Calculated properties

Crystal	Space group	System	Theory	Cell parameter a [Å]	Unit-cell parameter c [Å]	Density [g/cm3]	Mean NN distance [Å]	Shortest center-to-vertex distance in the Co coordination polyhedron [Å]	Longest Co–neighbour distance in the first coordination sphere [Å]
Ru2Ir9Co	P4/mmm	+1.2% biaxial strain in the (001) plane	DFT-PBEsol	3.840	11.27	19.89	2.674	2.669	2.716